Simulation summary

Formula; Symmetry; Theory; Result
KHg(OCN)3; Pnma; DFT-r2SCAN; "avg. Bader charge (K) 0.90 e; avg. Bader charge (Hg) 1.08 e; avg. Bader charge (C) 2.03 e; avg. Bader charge (O) -1.26 e; avg. Bader charge (N) -1.43 e"
Sc2Ti2Sb2N; I4/mmm; DFT-r2SCAN; "avg. Bader charge (Sc) 1.50 e; avg. Bader charge (Ti) 1.28 e; avg. Bader charge (Sb) -1.81 e; avg. Bader charge (N) -1.95 e"
Rb2Sr2NpS6; C2/m; r2SCAN+rVV10; "avg. Bader charge (Rb) 0.82 e; avg. Bader charge (Sr) 1.52 e; avg. Bader charge (Np) 2.05 e; avg. Bader charge (S) -1.12 e"
LiPuBr6; C2/m; r2SCAN+rVV10; "avg. Bader charge (Li) 0.91 e; avg. Bader charge (Pu) 2.05 e; avg. Bader charge (Br) -0.49 e"
Cu2GeTe4; I-42m; r2SCAN+rVV10; "avg. Bader charge (Cu) 0.18 e; avg. Bader charge (Ge) 0.38 e; avg. Bader charge (Te) -0.18 e"
ZnIrTeO6; P-31c; DFT-r2SCAN; "avg. Bader charge (Zn) 1.46 e; avg. Bader charge (Ir) 1.82 e; avg. Bader charge (Te) 3.28 e; avg. Bader charge (O) -1.09 e"
ScHfGe4; Amm2; DFT-r2SCAN; "avg. Bader charge (Sc) 1.50 e; avg. Bader charge (Hf) 1.52 e; avg. Bader charge (Ge) -0.76 e"
V6CrSi; Pm-3; DFT-r2SCAN; "avg. Bader charge (V) 0.38 e; avg. Bader charge (Cr) -0.80 e; avg. Bader charge (Si) -1.47 e"
KAuC2; P4/mmm; DFT-r2SCAN; "avg. Bader charge (K) 0.85 e; avg. Bader charge (Au) 0.14 e; avg. Bader charge (C) -0.49 e"
Nd3Co13B2; P6/mmm; DFT-r2SCAN; "avg. Bader charge (Nd) 1.45 e; avg. Bader charge (Co) -0.25 e; avg. Bader charge (B) -0.53 e"
RhTeS; P21/c; DFT-r2SCAN; "avg. Bader charge (Rh) 0.16 e; avg. Bader charge (Te) 0.29 e; avg. Bader charge (S) -0.46 e"
CaCo4B4; P42/n; DFT-r2SCAN; "avg. Bader charge (Ca) 1.39 e; avg. Bader charge (Co) 0.02 e; avg. Bader charge (B) -0.37 e"